Calculated properties

DFT-PBEsol run on MgScGaO4(11-20) (No. 160), 4.9 Å thin film finished: electron affinity χ = 2.6 eV
PBE+D3(BJ) run on SnO, neutral Sn vacancy in a sheet, 36-atom cell finished: vacuum work function = 5.2 eV
PBE+D3 run on GaAl5N6(10-10) (No. 157), 14.1 Å thin film finished: electron affinity χ = 2.9 eV
DFT (LDA) run on Sc2SbAsSe4Te2 (No. 6) finished: volume per atom = 25 Å³ per atom
DFT-PBEsol run on Hg4GaVO8 (F222), neutral Hg vacancy (site 2 of 2), 28-atom cell finished: calculated widest gap in the density of states around E_F = 0.813 eV, calculated occupied-unoccupied gap = 0.000 eV
DFT-r2SCAN run on Tl3InS4 (No. 97) finished: volume per atom = 26 Å³ per atom
DFT-PBE run on silicon phosphide, 2D slab finished: formation energy per atom = -0.2 eV/atom
DFT-HSE06 run on Zr8S8Te5Se3, 2D slab (remark: doubtful: the step to a band edge, which was taken from another method's bands, may not hold here) finished: vacuum work function = 4.9 eV
PET-OMat-S+D3(BJ) (machine-learned potential) run on In2SeS (R3m), sheet, 1 layer finished: cleavage energy E_cl = 0.3 J m⁻²
DFT-PBE run on GeSiC (No. 12), Si-site Ga, 12.5% Ga doping finished: DOS within ~0.4 eV of E_F = 0.096 states/eV per atom
DFT-r2SCAN run on hafnium oxide, slab cut parallel to the (001) plane, approximately 8 Å thick, with Se on the outermost O sites finished: electron affinity χ = 4.8 eV
DFT (LDA) run on rammelsbergite (NiAs2) (Pnnm), (010) surface, 8.6 Å film finished: vacuum work function = 5.1 eV
SevenNet-0 (machine-learned potential) run on ordered Hf0.5Zr0.5Si (No. 11) finished: formation energy per atom = -0.9 eV/atom
DFT-PBE run on PdNi(10-11) (No. 166), 4.6 Å thin film finished: E_surf = 1.6 J m⁻²
DFT-r2SCAN run on HfZrTiGeO8 (No. 3) (remark: doubtful) finished: electron effective mass m* = 1.27 mₑ
DFT-PBEsol run on IrCo2Pt3 (No. 164) finished: DOS within ~0.4 eV of E_F = 1.234 states/eV per atom, spin polarization near the Fermi level = -32.85 %, highest spin magnetic moment among all atomic sites = 1.847 μ_B